DFT (r2SCAN) gives AgTaP₄O₁₃ (P2₁2₁2₁, No. 19) a crystallographic density Dx of 4.01 g cm⁻³, a decomposition energy (negative if stable) of -5 meV atom⁻¹ and an atomisation energy per atom of 5.52 eV per atom. DFT (r2SCAN) predicts that Tm3Mg2Pd3 (P63/mcm) has a crystallographic density Dx of 8.78 g cm⁻³, a decomposition energy (negative if stable) of 7 meV atom⁻¹ and a total density of states (TDOS) at EF of 0.68 per eV per atom. DFT (r2SCAN) gives AuCu₆Ge (P6̄m2, No. 187) a crystallographic density Dx of 10.61 g cm⁻³, a decomposition energy (negative if stable) of 13 meV atom⁻¹, an atomisation energy per atom of 3.84 eV per atom and a total density of states (TDOS) at EF of 0.30 per eV per atom. r2SCAN+rVV10 predicts that CdAg₂GeSe₄ (I4̄, No. 82) has a crystallographic density Dx of 5.71 g cm⁻³, a decomposition energy (negative if stable) of 10 meV atom⁻¹ and an atomisation energy per atom of 3.15 eV per atom. r2SCAN+U predicts that Ni₂LiO₄ (Imma, No. 74) has a crystallographic density Dx of 4.84 g cm⁻³ and a decomposition energy (negative if stable) of -8 meV atom⁻¹. DFT (r2SCAN) gives LiTi2S4 (C2/m) a crystallographic density Dx of 3.03 g cm⁻³, a decomposition energy (negative if stable) of -6 meV atom⁻¹ and a total density of states (TDOS) at EF of 0.44 per eV per atom. r2SCAN+rVV10 gives Zr4AlN2 (Cmcm) a crystallographic density Dx of 6.33 g cm⁻³, a decomposition energy (negative if stable) of 54 meV atom⁻¹, an atomisation energy per atom of 6.65 eV per atom and a total density of states (TDOS) at EF of 0.37 per eV per atom. r2SCAN0 gives VHf₄Sr₂₃O₃₂ (Cmmm, No. 65) a crystallographic density Dx of 5.40 g cm⁻³ and a decomposition energy (negative if stable) of 40 meV atom⁻¹. DFT (r2SCAN) gives Ir₂Hf (I4₁/amd, No. 141) a crystallographic density Dx of 19.52 g cm⁻³, a decomposition energy (negative if stable) of -7 meV atom⁻¹, an atomisation energy per atom of 7.79 eV per atom and a total density of states (TDOS) at EF of 0.54 per eV per atom. DFT (PBEsol) predicts that ZnPtHf (Pnma, No. 62) has a crystallographic density Dx of 14.45 g cm⁻³, a decomposition energy (negative if stable) of 61 meV atom⁻¹ and a total density of states (TDOS) at EF of 0.52 per eV per atom. rev-vdW-DF2 predicts that In₂LaSe₄ (R3̄m, No. 166) has a crystallographic density Dx of 5.04 g cm⁻³, a decomposition energy (negative if stable) of 138 meV atom⁻¹ and a total density of states (TDOS) at EF of 0.52 per eV per atom. DFT (r2SCAN) predicts that VTi₅N₄ (Pmmm, No. 47) has a crystallographic density Dx of 5.22 g cm⁻³, a decomposition energy (negative if stable) of 69 meV atom⁻¹, an atomisation energy per atom of 6.29 eV per atom and a total density of states (TDOS) at EF of 0.51 per eV per atom.